DFT results

[r2SCAN meta-GGA] BaBeB5 [P4mm]: cell volume per atom = 12.0 Å³ per atom
[r²SCAN+U] LiFe3Pt2O9(10-13) surface [P6_3/mcm] (remark: may be polar): surface energy γ = 1.54 J m⁻²
[r2SCAN meta-GGA] Sr2RhO5 [Pna2_1]: magnetic moment per atom = 0.00 μ_B/atom
[r2SCAN meta-GGA] TaFe7C [Cmmm]: maximum local magnetic moment = 2.79 Bohr magnetons, μ_0M_s = 1.82 T, magnitude of the spin polarization at the Fermi level = 15 %, energy gain of the FM state over the most stable alternative spin configuration = 116 meV per magnetic atom
[r²SCAN+U] FeO3 [C2/m]: cell volume per atom = 10.6 Å³ per atom
[r²SCAN+U] Cd4Zn7CoMo12O48 [P1]: shear modulus = 24 GPa, Young's modulus (Y) = 64 GPa
[r2SCAN meta-GGA] NaTi3N4 [R-3m]: shear modulus = 127 GPa, Young's modulus (Y) = 310 GPa
[r2SCAN meta-GGA] Lu2ZrO5 [P-1]: formation energy from the elements = -3.81 eV/atom